compound; space group; system; method; median mean free path (MFP) of heat-conducting phonons [nm]; median v_g of heat-carrying phonons [km s⁻¹]; median τ_ph (heat carriers) [ps]
4H-silicon carbide; -; evaluated at temperature T = 600 K; DFT-r2SCAN; 140; 7.0; 17
MnV2Se4S2; R3m; at 600 K; r2SCAN+rVV10; 31; 2.7; 9.0
double perovskite La2MgSnO6; -; evaluated at temperature T = 300 K; DFT-r2SCAN; 78; 3.2; 17
orthorhombic Ba2InGaO5; No. 74; evaluated at temperature T = 300 K; DFT-r2SCAN; 3.6; 2.4; 2.2